With r²SCAN, we obtain for Ti2Ta4W (space group P-1) an interband ε2 at 3 eV of 15 and an interband ε2 at 5 eV of 17.

With r²SCAN+rVV10, we obtain for monoclinic Bi4As3S (space group #6) an interband ε2 at 0.5 eV of 82, an interband ε2 at 0.75 eV of 35, an interband ε2 at 1 eV of 21, an interband ε2 at 1.25 eV of 35, an interband ε2 at 1.5 eV of 57 and an interband ε2 at 2 eV of 54.